First-principles data

V-Pd-Cu compound V$_{2}$PdCu [P4/mmm]
functional: DFT-LDA
elastic stiffness constant C$_{13}$: 178.2 GPa
elastic stiffness constant C$_{33}$: 327.4 GPa
elastic stiffness constant C$_{44}$: 132.2 GPa
ν (Hill average): 0.340

CrIr2Ni9 [P4/mmm]
functional: r2SCAN meta-GGA
elastic stiffness constant C$_{13}$: 175.6 GPa
elastic stiffness constant C$_{33}$: 305.0 GPa
elastic stiffness constant C$_{44}$: 138.4 GPa
maximum local spin moment: 2.876 μB
ν (Hill average): 0.296
isotropic aggregate V$_{P}$: 5.515 km/s

W$_{3}$VS$_{6}$Se$_{2}$ [P3m1]
functional: rVV10
elastic stiffness constant C$_{13}$: 12.77 GPa
elastic stiffness constant C$_{33}$: 56.85 GPa
elastic stiffness constant C$_{44}$: 12.37 GPa
maximum local spin moment: 0.716 μB
ν (Hill average): 0.246

magnesium titanium sulfide (Mg$_{2}$TiS$_{4}$) [P-3m1]
functional: DFT (PBEsol)
elastic stiffness constant C$_{13}$: 40.64 GPa
elastic stiffness constant C$_{33}$: 116.1 GPa
elastic stiffness constant C$_{44}$: 16.47 GPa
ν (Hill average): 0.343
isotropic aggregate V$_{P}$: 5.590 km/s
v$_{t}$ (polycrystal): 2.735 km/s

K2InBiI6 [R3]
functional: r2SCAN meta-GGA
elastic stiffness constant C$_{13}$: 10.54 GPa
elastic stiffness constant C$_{33}$: 14.24 GPa
elastic stiffness constant C$_{44}$: 6.85 GPa
ν (Hill average): 0.351
isotropic aggregate V$_{P}$: 2.123 km/s
v$_{t}$ (polycrystal): 1.018 km/s

ZnTiF6 [P-31c]
functional: DFT-LDA
elastic stiffness constant C$_{13}$: 61.96 GPa
elastic stiffness constant C$_{33}$: 138.9 GPa
elastic stiffness constant C$_{44}$: 51.73 GPa
ν (Hill average): 0.300
isotropic aggregate V$_{P}$: 5.437 km/s
v$_{t}$ (polycrystal): 2.905 km/s

magnesium cadmium telluride (MgCdTe$_{2}$) [P4/mmm]
functional: r2SCAN meta-GGA
elastic stiffness constant C$_{13}$: 33.64 GPa
elastic stiffness constant C$_{33}$: 89.68 GPa
elastic stiffness constant C$_{44}$: 26.88 GPa
ν (Hill average): 0.276
isotropic aggregate V$_{P}$: 3.858 km/s
v$_{t}$ (polycrystal): 2.144 km/s

L10 VIr
functional: r2SCAN meta-GGA
elastic stiffness constant C$_{13}$: 222.5 GPa
elastic stiffness constant C$_{33}$: 452.8 GPa
elastic stiffness constant C$_{44}$: 157.3 GPa
ν (Hill average): 0.309
isotropic aggregate V$_{P}$: 5.637 km/s
v$_{t}$ (polycrystal): 2.965 km/s

cesium strontium antimonide (CsSrSb) [P6$_{3}$/mmc]
functional: r2SCAN meta-GGA
elastic stiffness constant C$_{13}$: 14.83 GPa
elastic stiffness constant C$_{33}$: 32.86 GPa
elastic stiffness constant C$_{44}$: 22.82 GPa
ν (Hill average): 0.214
isotropic aggregate V$_{P}$: 3.152 km/s
v$_{t}$ (polycrystal): 1.900 km/s

scandium indium telluride (Sc$_{2}$InTe) [R-3m]
functional: HSE06 hybrid DFT
elastic stiffness constant C$_{13}$: 59.00 GPa
elastic stiffness constant C$_{33}$: 98.62 GPa
elastic stiffness constant C$_{44}$: 55.14 GPa
ν (Hill average): 0.303
isotropic aggregate V$_{P}$: 4.352 km/s
v$_{t}$ (polycrystal): 2.312 km/s

SrAu2 [P6/mmm], on the lattice of BaAu2
functional: r2SCAN meta-GGA
elastic stiffness constant C$_{13}$: 16.78 GPa
elastic stiffness constant C$_{33}$: 41.11 GPa
elastic stiffness constant C$_{44}$: 13.41 GPa
ν (Hill average): 0.357
isotropic aggregate V$_{P}$: 2.369 km/s
v$_{t}$ (polycrystal): 1.118 km/s

Cr3AlN2 [P63/mmc], on the lattice of Ti3AlN2
functional: r2SCAN meta-GGA
elastic stiffness constant C$_{13}$: -3.18 GPa
elastic stiffness constant C$_{33}$: 209.6 GPa
elastic stiffness constant C$_{44}$: 89.93 GPa
maximum local spin moment: 2.706 μB
ν (Hill average): 0.056
isotropic aggregate V$_{P}$: 6.695 km/s

silver aluminum gallium selenide (Ag$_{2}$AlGaSe$_{4}$) [I-4]
functional: DFT (PBEsol)
elastic stiffness constant C$_{13}$: 53.16 GPa
elastic stiffness constant C$_{33}$: 71.95 GPa
elastic stiffness constant C$_{44}$: 23.26 GPa
median of the optical transition energies: 4.386 eV
ν (Hill average): 0.363
isotropic aggregate V$_{P}$: 3.992 km/s

V-Cu-In compound VCuIn$_{2}$ [P4/mmm]
functional: r2SCAN meta-GGA
elastic stiffness constant C$_{13}$: 89.65 GPa
elastic stiffness constant C$_{33}$: 168.7 GPa
elastic stiffness constant C$_{44}$: 63.87 GPa
ν (Hill average): 0.286
isotropic aggregate V$_{P}$: 4.778 km/s
v$_{t}$ (polycrystal): 2.614 km/s

MoCo3Si2 [P4/mmm], on the lattice of MoRu3Si2
functional: r2SCAN meta-GGA
elastic stiffness constant C$_{13}$: 71.92 GPa
elastic stiffness constant C$_{33}$: 186.6 GPa
elastic stiffness constant C$_{44}$: 43.38 GPa
maximum local spin moment: 1.092 μB
ν (Hill average): 0.299
isotropic aggregate V$_{P}$: 4.950 km/s

RbKPb2As2 [P3m1]
functional: DFT (PBEsol)
elastic stiffness constant C$_{13}$: 14.28 GPa
elastic stiffness constant C$_{33}$: 29.93 GPa
elastic stiffness constant C$_{44}$: 13.32 GPa
ν (Hill average): 0.258
isotropic aggregate V$_{P}$: 2.668 km/s
v$_{t}$ (polycrystal): 1.523 km/s

hafnium titanium sulfide (Hf$_{3}$TiS$_{8}$) [R-3m]
functional: r²SCAN+D3(BJ)
elastic stiffness constant C$_{13}$: 9.81 GPa
elastic stiffness constant C$_{33}$: 36.99 GPa
elastic stiffness constant C$_{44}$: 4.50 GPa
ν (Hill average): 0.270

Mn2PtNiN [P4/mmm, #123], pressurized to 10 GPa
functional: DFT (PBEsol)
elastic stiffness constant C$_{13}$: 178.1 GPa
elastic stiffness constant C$_{33}$: 477.3 GPa
elastic stiffness constant C$_{44}$: 96.12 GPa
maximum local spin moment: 2.312 μB
ν (Hill average): 0.317
isotropic aggregate V$_{P}$: 5.575 km/s

silver thallium gallium sulfide (Ag$_{3}$TlGa$_{2}$S$_{6}$) [I-4]
functional: r2SCAN meta-GGA
elastic stiffness constant C$_{13}$: 55.03 GPa
elastic stiffness constant C$_{33}$: 72.90 GPa
elastic stiffness constant C$_{44}$: 21.98 GPa
ν (Hill average): 0.373
isotropic aggregate V$_{P}$: 4.056 km/s
v$_{t}$ (polycrystal): 1.827 km/s

Ca$_{3}$SbBrCl$_{2}$ [P4/mmm]
functional: r2SCAN meta-GGA
elastic stiffness constant C$_{13}$: 11.10 GPa
elastic stiffness constant C$_{33}$: 84.62 GPa
elastic stiffness constant C$_{44}$: 16.90 GPa
ν (Hill average): 0.230
isotropic aggregate V$_{P}$: 4.645 km/s
v$_{t}$ (polycrystal): 2.752 km/s

yttrium scandium gallium nitride (YSc$_{4}$GaN$_{6}$) [P3m1]
functional: r2SCAN meta-GGA
elastic stiffness constant C$_{13}$: 94.45 GPa
elastic stiffness constant C$_{33}$: 426.1 GPa
elastic stiffness constant C$_{44}$: 113.3 GPa
ν (Hill average): 0.248
isotropic aggregate V$_{P}$: 8.558 km/s
v$_{t}$ (polycrystal): 4.951 km/s

Ti2SiCrC4 [#156]
functional: DFT (PBEsol)
elastic stiffness constant C$_{13}$: 127.5 GPa
elastic stiffness constant C$_{33}$: 298.5 GPa
elastic stiffness constant C$_{44}$: 37.88 GPa
maximum local spin moment: 1.416 μB
ν (Hill average): 0.356
isotropic aggregate V$_{P}$: 8.124 km/s

ZrPtO4 [I41md]
functional: DFT (PBEsol)
elastic stiffness constant C$_{13}$: 204.2 GPa
elastic stiffness constant C$_{33}$: 366.1 GPa
elastic stiffness constant C$_{44}$: 81.58 GPa
ν (Hill average): 0.354
isotropic aggregate V$_{P}$: 6.332 km/s
v$_{t}$ (polycrystal): 3.014 km/s

strontium copper manganese germanide (SrCuMnGe$_{2}$) [I-4m2]
functional: HSE06 hybrid DFT
elastic stiffness constant C$_{13}$: 38.83 GPa
elastic stiffness constant C$_{33}$: 123.8 GPa
elastic stiffness constant C$_{44}$: 55.27 GPa
maximum local spin moment: 4.250 μB
ν (Hill average): 0.201
isotropic aggregate V$_{P}$: 4.747 km/s